{"formula": "Si", "sg": "#206", "case": "+1.5% biaxial strain in the (001) plane", "xc": "DFT-LDA", "E(ε) − E(0) [meV atom⁻¹]": 4.484, "average in-plane stress (σ_xx + σ_yy)/2 (tensile > 0) [GPa]": 2.847}
{"formula": "ZnGeN2", "sg": "#156", "case": "+1.6% biaxial strain in the (10-10) plane", "xc": "PET-OMAD-S+D3(BJ) (machine-learned potential)", "E(ε) − E(0) [meV atom⁻¹]": 5.292, "average in-plane stress (σ_xx + σ_yy)/2 (tensile > 0) [GPa]": 4.608}
{"formula": "SnGaAlCd3O8", "sg": "#8", "case": "+1% biaxial strain in the (010) plane", "xc": "PET-OMAD-S+D3(BJ) (machine-learned potential)", "E(ε) − E(0) [meV atom⁻¹]": 1.795, "average in-plane stress (σ_xx + σ_yy)/2 (tensile > 0) [GPa]": 2.362}
{"formula": "AlCuNi", "sg": "#156", "case": "+3.6% biaxial strain in the (10-10) plane", "xc": "MS2", "remark": "doubtful: it includes the strain energy of another functional's geometry", "E(ε) − E(0) [meV atom⁻¹]": 21.34}
{"formula": "B4 ZnO", "case": "+1.5% biaxial strain in the (0001) plane", "xc": "PET-MAD-S 1.6 (machine-learned potential)", "E(ε) − E(0) [meV atom⁻¹]": 3.791, "average in-plane stress (σ_xx + σ_yy)/2 (tensile > 0) [GPa]": 3.321}
{"formula": "rock-salt BaTe", "sg": "Fm-3m", "case": "+2.4% uniaxial strain along [001]", "xc": "MACE-MPA-0 (machine-learned potential)", "E(ε) − E(0) [meV atom⁻¹]": 5.086, "applied uniaxial stress (σ > 0 for tension) [GPa]": 1.462}
{"formula": "HfSn3O8", "sg": "Pm", "case": "+1.6% uniaxial strain along [100], other dimensions held", "xc": "DFT (PBE)", "E(ε) − E(0) [meV atom⁻¹]": 0.165, "applied uniaxial stress (σ > 0 for tension) [GPa]": 0.171}
{"formula": "FeHfSr2O6", "sg": "#225", "case": "+1.6% biaxial strain in the (001) plane", "xc": "SevenNet-0 (machine-learned potential)", "E(ε) − E(0) [meV atom⁻¹]": 0.688, "average in-plane stress (σ_xx + σ_yy)/2 (tensile > 0) [GPa]": 1.777}
{"formula": "ordered Hf0.75Zr0.25O2", "sg": "#121", "case": "+1% uniaxial strain along [001]", "xc": "MACE-MPA-0 (machine-learned potential)", "E(ε) − E(0) [meV atom⁻¹]": 0.883, "applied uniaxial stress (σ > 0 for tension) [GPa]": 2.431}
{"formula": "GaIn3Se2S2", "sg": "#156", "case": "+3% biaxial strain in the (0001) plane", "xc": "rev-vdW-DF2", "E(ε) − E(0) [meV atom⁻¹]": 11.12, "average in-plane stress (σ_xx + σ_yy)/2 (tensile > 0) [GPa]": 2.082}
{"formula": "CuSiP2", "sg": "#122", "case": "+2.4% biaxial strain in the (001) plane, other dimensions held", "xc": "DFT (PBE)", "remark": "doubtful", "E(ε) − E(0) [meV atom⁻¹]": 12.02}
{"formula": "In3Ru", "sg": "#136", "case": "+3% uniaxial strain along [001]", "xc": "DFT (PBEsol)", "E(ε) − E(0) [meV atom⁻¹]": 4.814, "applied uniaxial stress (σ > 0 for tension) [GPa]": 2.398}
{"formula": "ordered InAs0.6Sb0.4", "sg": "#119", "case": "-0.8% biaxial strain in the (001) plane", "xc": "DFT (PBEsol)", "E(ε) − E(0) [meV atom⁻¹]": 0.838, "average in-plane stress (σ_xx + σ_yy)/2 (tensile > 0) [GPa]": -0.542}
{"formula": "Sb2WO6", "sg": "#41", "case": "+1% biaxial strain in the (010) plane", "xc": "PET-OMat-S (machine-learned potential)", "remark": "doubtful: it relaxed to a cell whose proportions differ from the given one's by over 8%", "E(ε) − E(0) [meV atom⁻¹]": 1.455, "average in-plane stress (σ_xx + σ_yy)/2 (tensile > 0) [GPa]": 1.515}
{"formula": "SnGeO4", "sg": "P21/c", "case": "-0.8% biaxial strain in the (001) plane", "xc": "rigid-ion Morse (force field)", "E(ε) − E(0) [meV atom⁻¹]": 2.227, "average in-plane stress (σ_xx + σ_yy)/2 (tensile > 0) [GPa]": -4.574}
{"formula": "MoW3GeSi7", "sg": "#107", "case": "-3% biaxial strain in the (110) plane", "xc": "SevenNet-0 (machine-learned potential)", "E(ε) − E(0) [meV atom⁻¹]": 22.86, "average in-plane stress (σ_xx + σ_yy)/2 (tensile > 0) [GPa]": -8.912}
{"formula": "Ni6FeMn", "sg": "#123", "case": "-0.8% biaxial strain in the (001) plane", "xc": "MACE-MPA-0 (machine-learned potential)", "E(ε) − E(0) [meV atom⁻¹]": 1.384, "average in-plane stress (σ_xx + σ_yy)/2 (tensile > 0) [GPa]": -2.507}
{"formula": "zinc-blende InP", "sg": "#216", "case": "-2% biaxial strain in the (001) plane", "xc": "DFT (PBEsol)", "E(ε) − E(0) [meV atom⁻¹]": 6.368, "average in-plane stress (σ_xx + σ_yy)/2 (tensile > 0) [GPa]": -1.915}
{"formula": "ordered Ge1.5Si1.5N4", "sg": "#6", "case": "-2% biaxial strain in the (001) plane", "xc": "PET-MAD-S 1.6+D3(BJ) (machine-learned potential)", "E(ε) − E(0) [meV atom⁻¹]": 12.27, "average in-plane stress (σ_xx + σ_yy)/2 (tensile > 0) [GPa]": -8.915}
{"formula": "Ga2CS", "sg": "#156", "case": "+3.6% biaxial strain in the (10-10) plane", "xc": "PET-MAD-S 1.6 (machine-learned potential)", "E(ε) − E(0) [meV atom⁻¹]": 23.34, "average in-plane stress (σ_xx + σ_yy)/2 (tensile > 0) [GPa]": 5.858}
{"formula": "Mg3SbBi", "sg": "#156", "case": "+0.8% biaxial strain in the (0001) plane", "xc": "MACE-MPA-0 (machine-learned potential)", "E(ε) − E(0) [meV atom⁻¹]": 0.772, "average in-plane stress (σ_xx + σ_yy)/2 (tensile > 0) [GPa]": 0.545}
{"formula": "21R-SiC", "case": "+1.5% biaxial strain in the (11-20) plane", "xc": "PET-OMAD-S+D3(BJ) (machine-learned potential)", "E(ε) − E(0) [meV atom⁻¹]": 7.486, "average in-plane stress (σ_xx + σ_yy)/2 (tensile > 0) [GPa]": 7.704}
{"formula": "Ni2PtCoSi4", "sg": "#6", "case": "+2% uniaxial strain along [001], other dimensions held", "xc": "GFN1-xTB (tight binding)", "remark": "doubtful: it relaxed to a cell whose proportions differ from the given one's by over 8%", "E(ε) − E(0) [meV atom⁻¹]": 2.754, "applied uniaxial stress (σ > 0 for tension) [GPa]": 2.963}
{"formula": "Zn2AgPt2Gd", "sg": "#44", "case": "+2.4% biaxial strain in the (001) plane, other dimensions held", "xc": "PET-OMat-S (machine-learned potential)", "E(ε) − E(0) [meV atom⁻¹]": 14.58, "average in-plane stress (σ_xx + σ_yy)/2 (tensile > 0) [GPa]": 5.048}
{"formula": "PdNiGe2", "sg": "Pmn21", "case": "-1.6% biaxial strain in the (010) plane", "xc": "MACE-MPA-0 (machine-learned potential)", "E(ε) − E(0) [meV atom⁻¹]": 3.367, "average in-plane stress (σ_xx + σ_yy)/2 (tensile > 0) [GPa]": -2.260}
{"formula": "ordered Mo0.25W0.75", "sg": "#225", "case": "-2% biaxial strain in the (001) plane", "xc": "optB88-vdW", "E(ε) − E(0) [meV atom⁻¹]": 23.20, "average in-plane stress (σ_xx + σ_yy)/2 (tensile > 0) [GPa]": -11.96}
{"formula": "NbTaSc2O8", "sg": "#3", "case": "+2.25% shear strain between [010] and [100]", "xc": "DFT (PBE)", "E(ε) − E(0) [meV atom⁻¹]": 1.135, "shear component of the stress tensor [GPa]": 1.361}
{"formula": "Si2CGe", "sg": "Pmn21", "case": "-0.75% biaxial strain in the (001) plane", "xc": "PET-OMAD-S (machine-learned potential)", "E(ε) − E(0) [meV atom⁻¹]": 1.104, "average in-plane stress (σ_xx + σ_yy)/2 (tensile > 0) [GPa]": -1.621}
{"formula": "RuNi", "sg": "#166", "case": "+1.2% biaxial strain in the (0001) plane", "xc": "CHGNet 0.3.0 (machine-learned potential)", "E(ε) − E(0) [meV atom⁻¹]": 3.749, "average in-plane stress (σ_xx + σ_yy)/2 (tensile > 0) [GPa]": 3.960}
{"formula": "ordered InP0.5As0.5", "sg": "#115", "case": "+1.5% biaxial strain in the (001) plane", "xc": "DFT (PBEsol)", "E(ε) − E(0) [meV atom⁻¹]": 2.567, "average in-plane stress (σ_xx + σ_yy)/2 (tensile > 0) [GPa]": 1.117}
{"formula": "Ca3AsSb", "sg": "Pmm2", "case": "+2% biaxial strain in the (001) plane", "xc": "vdW-DF-cx", "E(ε) − E(0) [meV atom⁻¹]": 5.812, "average in-plane stress (σ_xx + σ_yy)/2 (tensile > 0) [GPa]": 1.284}
{"formula": "Rh5B4", "sg": "#194", "case": "-1% uniaxial strain along [11-20]", "xc": "MACE-MPA-0 (machine-learned potential)", "E(ε) − E(0) [meV atom⁻¹]": 0.537, "applied uniaxial stress (σ > 0 for tension) [GPa]": -1.555}